First-principles data

With PBE, we obtain for delafossite CuAlO2 (R-3m) (+2.4% biaxial strain in the (0001) plane) a length of lattice vector a of 2.951 Å, a unit-cell edge length c of 16.99 Å, a crystal density of 4.763 g/cc, a mean nearest-neighbour distance of 1.899 Å, a smallest first-neighbour distance of aluminum of 1.951 Å and a longest Al bond length in the first coordination shell of 1.951 Å. Experiment gives unstrained CuAlO2 (CsCl2I type, R-3m) a = 2.87, c = 16.98 Å. Experiment gives unstrained CuAlO2 (rhombohedral, R-3m) a density of 5.104 g/cm³ (X-ray).